With PET-OMat-S+D3(BJ) (machine-learned potential), we obtain for Ga<sub>2</sub>TeSe (P-6m2) (-3% biaxial strain in the (0001) plane, other dimensions held) an energy difference ΔE with respect to the unstrained lattice of 16.52 meV atom⁻¹ and an average in-plane stress (tensile positive) of -3.466 GPa. Calculations on the aluminum gallium nitride AlGaN<sub>2</sub> (P3m1) (-3% biaxial strain in the (11-20) plane, other dimensions held) with PET-MAD-S 1.6 (machine-learned potential) yield an energy difference ΔE with respect to the unstrained lattice of 30.20 meV atom⁻¹ and an average in-plane stress (tensile positive) of -15.65 GPa. Calculations on CuGaSiO4 (Cc) (-0.5% biaxial strain in the (001) plane) with r²SCAN yield an energy difference ΔE with respect to the unstrained lattice of 0.324 meV atom⁻¹ and an average in-plane stress (tensile positive) of -0.939 GPa. With PET-OMAD-S (machine-learned potential), we obtain for the potassium sodium aluminum telluride KNaAl<sub>2</sub>Te<sub>4</sub> (I422) (-3% uniaxial strain along [001]) an energy difference ΔE with respect to the unstrained lattice of 5.350 meV atom⁻¹ and a uniaxial stress σ (positive in tension) of -1.947 GPa. Calculations on the indium gallium nitride InGaN<sub>2</sub> (R3m) (-3.6% biaxial strain in the (0001) plane, other dimensions held) with GGA-PBE yield an energy difference ΔE with respect to the unstrained lattice of 40.74 meV atom⁻¹ and an average in-plane stress (tensile positive) of -13.92 GPa. With SevenNet-0+D3(BJ) (machine-learned potential), we obtain for the barium zirconium titanium oxide Ba<sub>2</sub>ZrTiO<sub>6</sub> (P4/mmm) (-3% biaxial strain in the (110) plane) an energy difference ΔE with respect to the unstrained lattice of 28.63 meV atom⁻¹ and an average in-plane stress (tensile positive) of -11.57 GPa. Calculations on Ga<sub>2</sub>NAs (P3m1) (+2.4% biaxial strain in the (0001) plane, other dimensions held) with GGA-PBEsol yield an energy difference ΔE with respect to the unstrained lattice of 12.24 meV atom⁻¹ and an average in-plane stress (tensile positive) of 4.712 GPa. Calculations on the cadmium mercury telluride Cd<sub>3</sub>Hg<sub>2</sub>Te<sub>5</sub> (R3m) (-1% biaxial strain in the (100) plane) with Stillinger-Weber (force field) yield an energy difference ΔE with respect to the unstrained lattice of 1.584 meV atom⁻¹ and an average in-plane stress (tensile positive) of -0.758 GPa.